First-principles data

compound  space group  functional  mean atomic volume [A^3/atom]
triclinic AgF₆Li₂Pd  P1  r2SCAN  12
tetragonal InPd₃Sn₄Sr₂  P4̄m2  r2SCAN  24
rhombohedral Pt₃Sn₄  R3̄m  r2SCAN  21
orthorhombic Mg₆PtSn₂  Immm  r2SCAN  24